Calculated properties

When an iridium-for-tungsten substitution in WB (tungsten monoboride) [C2/c, No. 15] (1-in-14 replacement) is calculated with r2SCAN, the density of states N(E) averaged over approximately EF ± 0.4 eV is 0.364 states/eV per atom.
We ran rev-vdW-DF2 on a neutral H interstitial in AuCu7Sn8 [P2/m] (32-atom cell) and found that its density of states N(E) averaged over approximately EF ± 0.4 eV is 0.328 states/eV per atom.
When Pt substituting for Pd in YPd2Si2 [I4/mmm] (5.56% Pt) is calculated with PBEsol, the density of states N(E) averaged over approximately EF ± 0.4 eV is 0.495 states/eV per atom.
We ran LDA on a molybdenum-for-yttrium substitution (12-fold site) in YSi₃ [I4/mmm, No. 139] (1-in-8 replacement) and found that its density of states N(E) averaged over approximately EF ± 0.4 eV is 0.438 states/eV per atom.
When a neutral Zn vacancy (next to 4 Ga and 8 Pd) in MgPd4Zn2Ga [P4/mmm] (32-atom cell) is calculated with MGGAC, the density of states N(E) averaged over approximately EF ± 0.4 eV is 0.282 states/eV per atom.
We ran HSE06 on La₂Au [Pnma, No. 62] and found that its density of states N(E) averaged over approximately EF ± 0.4 eV is 0.742 states/eV per atom.
We ran r2SCAN on PrMo₂Si₂C [P4/mmm, No. 123] and found that its density of states N(E) averaged over approximately EF ± 0.4 eV is 0.489 states/eV per atom.
When Sc substituting for Nb in A15 Nb3Ge [Pm-3n] (8.33% Sc) is calculated with r2SCAN, the density of states N(E) averaged over approximately EF ± 0.4 eV is 0.999 states/eV per atom.
When a neutral oxygen interstitial in Ta₄Nb₄CN₃ [P3m1, No. 156] (supercell of 48 atoms) is calculated with PBEsol, the density of states N(E) averaged over approximately EF ± 0.4 eV is 0.404 states/eV per atom.
We ran WC on Se substituting for O in rutile VO2 [P42/mnm] (25% Se) and found that its density of states N(E) averaged over approximately EF ± 0.4 eV is 0.539 states/eV per atom, its spin polarization near EF is 75.24 %, its total spin moment ms of the cell is 2.001 μ_B and its largest atomic spin magnetic moment is 1.123 μ_B.
When a hafnium-for-zirconium substitution (site 1 of 2) in ZrCuGa [P6̄m2, No. 187] (1-in-12 replacement) is calculated with r²SCAN+SOC, the density of states N(E) averaged over approximately EF ± 0.4 eV is 0.391 states/eV per atom.
We ran BEEF-vdW on ScNb₂Rh₉ [P4/mmm, No. 123] and found that its density of states N(E) averaged over approximately EF ± 0.4 eV is 0.837 states/eV per atom.
We ran WC on MoW3Rh8 [Cm] and found that its density of states N(E) averaged over approximately EF ± 0.4 eV is 0.744 states/eV per atom.
When a silicon-for-antimony substitution (site 1 of 2) in ordered Cs₀.₅Rb₀.₅CdSb [P4mm, No. 99] (1-in-8 replacement) is calculated with HSE06, the density of states N(E) averaged over approximately EF ± 0.4 eV is 0.163 states/eV per atom.
When Ru₃PtPd₂Si₃ [Pm, No. 6] is calculated with OFR2, the density of states N(E) averaged over approximately EF ± 0.4 eV is 0.692 states/eV per atom.
When a platinum-for-nickel substitution in Ni₃Ga₇ [Im3̄m, No. 229] (1-in-12 replacement) is calculated with PBEsol, the density of states N(E) averaged over approximately EF ± 0.4 eV is 0.260 states/eV per atom.
We ran r2SCAN on a neutral strontium-site vacancy (site 2 of 3) in ordered Sr₄.₅Ca₀.₅Si₃ [C2/m, No. 12] (supercell of 32 atoms) and found that its density of states N(E) averaged over approximately EF ± 0.4 eV is 0.572 states/eV per atom.
We ran HSE06 on MgAg₅Ga₆ [C2/m, No. 12] and found that its density of states N(E) averaged over approximately EF ± 0.4 eV is 0.278 states/eV per atom.
When YScHg₄ [P1̄, No. 2] is calculated with GAM (remark: doubtful: the cells may differ in a second way, such as a distortion that only some of them made, so their differences needn't come from the stated change), the density of states N(E) averaged over approximately EF ± 0.4 eV is 0.750 states/eV per atom.
When a substitutional lithium impurity in 2H-metallic silver (dopant: Li, 6.25%) is calculated with PBEsol, the density of states N(E) averaged over approximately EF ± 0.4 eV is 0.287 states/eV per atom.
When a boron-for-carbon substitution (site 6 of 6) in ordered Ge₁.₅Si₂.₅C₃ [P1, No. 1] (1-in-12 replacement) is calculated with GFN1-xTB (tight binding), the density of states N(E) averaged over approximately EF ± 0.4 eV is 0.032 states/eV per atom.
We ran PBEsol on neutral antisite ruthenium on the platinum sublattice in WRu₂Pt [P4/mmm, No. 123] (supercell of 32 atoms) and found that its density of states N(E) averaged over approximately EF ± 0.4 eV is 0.614 states/eV per atom.
We ran LDA (VWN) on EuCa₆ [R3̄, No. 148] and found that its density of states N(E) averaged over approximately EF ± 0.4 eV is 1.698 states/eV per atom, its spin polarization near EF is 23.53 % and its largest atomic spin magnetic moment is 6.879 μ_B.
When a beryllium-for-palladium substitution (next to 2 Pd and 8 Ti) in Ti₃Pd₅ [P4/mmm, No. 123] (dopant: Be, 10%) is calculated with SCAN, the density of states N(E) averaged over approximately EF ± 0.4 eV is 0.624 states/eV per atom.
When ZrW₂Cr₃N₆ [P312, No. 149] is calculated with LDA, the density of states N(E) averaged over approximately EF ± 0.4 eV is 0.593 states/eV per atom, the spin polarization near EF is 5.31 % and the largest atomic spin magnetic moment is 0.532 μ_B.
We ran PBEsol on BaGa₂Ge₂ [Cmcm, No. 63] and found that its density of states N(E) averaged over approximately EF ± 0.4 eV is 0.193 states/eV per atom.
We ran HSE06 on a platinum-for-gold substitution in La₂AuGe [P4/mmm, No. 123] (1-in-8 replacement) and found that its density of states N(E) averaged over approximately EF ± 0.4 eV is 0.626 states/eV per atom.
When Pd₁₃Te₃ [Fd3̄m, No. 227] is calculated with vdW-DF2, the density of states N(E) averaged over approximately EF ± 0.4 eV is 0.603 states/eV per atom.
We ran vdW-DF-cx on MnNiSe₂S₂ [Cm, No. 8] and found that its density of states N(E) averaged over approximately EF ± 0.4 eV is 0.500 states/eV per atom, its spin polarization near EF is -17.41 % and its largest atomic spin magnetic moment is 2.538 μ_B.
We ran r2SCAN on Hf₂Co₃Ge [P6₃/mmc, No. 194] and found that its density of states N(E) averaged over approximately EF ± 0.4 eV is 0.806 states/eV per atom.
When Cu₃BiTe₄ [Fmm2, No. 42] is calculated with HSE06, the density of states N(E) averaged over approximately EF ± 0.4 eV is 0.349 states/eV per atom.
When ordered SrCuSi₁.₇₅Ge₀.₂₅ [Cm, No. 8] is calculated with GAM, the density of states N(E) averaged over approximately EF ± 0.4 eV is 0.360 states/eV per atom.